Calculated properties

Compound	Space group	Functional	Remark	Formation enthalpy [eV/atom]
NaCu3O2	P-3m1	HSE06	doubtful: two programs disagree under PBEsol	-0.64
KBeAs	P-6m2, No. 187	r2SCAN	-	-0.54
ordered K0.5Li0.5BeSb	P-3m1, No. 164	r2SCAN	-	-0.32
PtAl4Si	R-3m	PBEsol	-	-0.45
ordered Rb1.5K0.5O	P-4m2, No. 115	WC	-	-1.13
Y2PtNi	P4/mmm, No. 123	r2SCAN	-	-0.81
CdSb2PbO6	R3	BLYP	-	-1.07
Au3AsS4	Pmn21, No. 31	r2SCAN-L	-	-0.01
Cu2InGaTe2Se2	P1	HSE06	-	-0.51
BaSrCu3O5	Amm2, No. 38	PBEsol	-	-1.49
KNaAg2Te2	P-3m1	PBEsol+D3	doubtful: it includes the strain energy of another functional's geometry	-0.50
MgZrAu2	P63/mmc, No. 194	r2SCAN+SOC	-	-0.64